Computed values

With r2SCAN meta-GGA, we obtain for TiN (Fm-3m) (in shear on (001) along [110], other stresses relaxed) a true (Cauchy) shear stress when sheared by 1.4% of 2.58 GPa, a true (Cauchy) shear stress when sheared by 3.5% of 6.39 GPa, a true (Cauchy) shear stress when sheared by 7% of 12.5 GPa, a true (Cauchy) shear stress when sheared by 10.5% of 18.5 GPa, a true (Cauchy) shear stress when sheared by 14% of 24.2 GPa and a true (Cauchy) shear stress when sheared by 17.5% of 29.3 GPa. Calculations on W (Im-3m) (in shear on (001) along [100], other stresses relaxed) with RPBE yield a true (Cauchy) shear stress when sheared by 21% of 26.1 GPa, a true (Cauchy) shear stress when sheared by 22.6% of 26.9 GPa, a true (Cauchy) shear stress when sheared by 24.5% of 25.9 GPa and a true (Cauchy) shear stress when sheared by 28% of 11.0 GPa. With DFT (PBEsol), we obtain for hafnium oxide (P2_1/c, no. 14) (baddeleyite structure, axes a < b < c, β = 100°, in shear on (011) along [100], other stresses relaxed) a true (Cauchy) shear stress when sheared by 14.9% of 12.7 GPa. Calculations on iridium (Fm-3m, no. 225) (in shear on (110) along [1-10], other stresses relaxed) with RPBE yield a true (Cauchy) shear stress when sheared by 1.4% of 2.38 GPa, a true (Cauchy) shear stress when sheared by 3.5% of 6.01 GPa, a true (Cauchy) shear stress when sheared by 7% of 11.8 GPa and a true (Cauchy) shear stress when sheared by 10.5% of 17.1 GPa. With DFT (PBEsol), we obtain for indium phosphide (F-43m, no. 216) (in shear on (110) along [1-10], other stresses relaxed) a true (Cauchy) shear stress when sheared by 42% of 4.53 GPa and a true (Cauchy) shear stress when sheared by 45.5% of 4.41 GPa. Calculations on gallium oxide (C2/m, no. 12) (β-gallia-type structure, axes b < c < a, β = 104°, in shear on (001) along [010], other stresses relaxed) with RPBE yield a true (Cauchy) shear stress when sheared by 7.9% of 1.63 GPa, a true (Cauchy) shear stress when sheared by 8.8% of 1.21 GPa and a true (Cauchy) shear stress when sheared by 10.5% of -0.17 GPa. With r2SCAN meta-GGA, we obtain for CaF2 (Fm-3m) (fluorite-type structure, in shear on (001) along [100], other stresses relaxed) a true (Cauchy) shear stress when sheared by 21% of 7.27 GPa. Calculations on tantalum (Im-3m, no. 229) (in shear on (001) along [100], other stresses relaxed) with RPBE yield a true (Cauchy) shear stress when sheared by 21% of 12.7 GPa, a true (Cauchy) shear stress when sheared by 21.9% of 13.0 GPa and a true (Cauchy) shear stress when sheared by 22.3% of 13.0 GPa. With RPBE, we obtain for barium titanate (P4mm, no. 99) (tetragonal perovskite structure, in shear on (001) along [010], other stresses relaxed) (remark: in r2SCAN the structure is unstable, or nearly so, even before it's strained; the crystal gave way at the first strain) a true (Cauchy) shear stress when sheared by 0.35% of -0.95 GPa. With r2SCAN meta-GGA, we obtain for lithium niobate (R3c, no. 161) (LiNbO3-type structure, in shear on (01-12) along [01-1-1], other stresses relaxed) a true (Cauchy) shear stress when sheared by 15.8% of 10.1 GPa and a true (Cauchy) shear stress when sheared by 16.6% of 9.96 GPa. Calculations on Pt (Fm-3m) (in shear on (001) along [110], other stresses relaxed) with DFT (PBEsol) (remark: sensitive to the electronic smearing; past the first instability in r2SCAN) yield a true (Cauchy) shear stress when sheared by 21% of 5.78 GPa. With RPBE, we obtain for tantalum nitride (Fm-3m, no. 225) (in shear on (001) along [110], other stresses relaxed) (remark: in r2SCAN the structure is unstable, or nearly so, even before it's strained) a true (Cauchy) shear stress when sheared by 35% of 21.4 GPa, a true (Cauchy) shear stress when sheared by 38.5% of 23.1 GPa, a true (Cauchy) shear stress when sheared by 40.2% of 23.1 GPa and a true (Cauchy) shear stress when sheared by 42% of 20.7 GPa. Calculations on nickel (Fm-3m, no. 225) (in shear on (001) along [100], other stresses relaxed) with DFT (PBEsol) yield a true (Cauchy) shear stress when sheared by 1.4% of 2.10 GPa, a true (Cauchy) shear stress when sheared by 3.5% of 5.10 GPa, a true (Cauchy) shear stress when sheared by 7% of 9.28 GPa, a true (Cauchy) shear stress when sheared by 10.5% of 11.8 GPa, a true (Cauchy) shear stress when sheared by 12.2% of 12.2 GPa and a true (Cauchy) shear stress when sheared by 14% of 11.9 GPa. With DFT (PBEsol), we obtain for aluminum (Fm-3m, no. 225) (under a constant hydrostatic pressure of 4 GPa, in shear on (111) along [11-2], other stresses relaxed, stress and strain counted from the hydrostatic state) a true (Cauchy) shear stress when sheared by 1.4% of 0.51 GPa, a true (Cauchy) shear stress when sheared by 3.5% of 1.26 GPa, a true (Cauchy) shear stress when sheared by 7% of 2.42 GPa, a true (Cauchy) shear stress when sheared by 10.5% of 3.17 GPa and a true (Cauchy) shear stress when sheared by 14% of 3.66 GPa. Calculations on gold (Fm-3m, no. 225) (in shear on (001) along [110], other stresses relaxed) with r2SCAN meta-GGA yield a true (Cauchy) shear stress when sheared by 1.4% of 0.33 GPa, a true (Cauchy) shear stress when sheared by 3.5% of 0.82 GPa and a true (Cauchy) shear stress when sheared by 7% of 1.35 GPa. With RPBE, we obtain for germanium (Fd-3m, no. 227) (under a constant hydrostatic tension of 2 GPa, in shear on (111) along [11-2], other stresses relaxed, stress and strain counted from the hydrostatic state) a true (Cauchy) shear stress when sheared by 21% of 4.76 GPa, a true (Cauchy) shear stress when sheared by 24.5% of 4.99 GPa, a true (Cauchy) shear stress when sheared by 28% of 5.05 GPa, a true (Cauchy) shear stress when sheared by 31.5% of 4.99 GPa, a true (Cauchy) shear stress when sheared by 35% of 4.95 GPa and a true (Cauchy) shear stress when sheared by 38.5% of 4.85 GPa.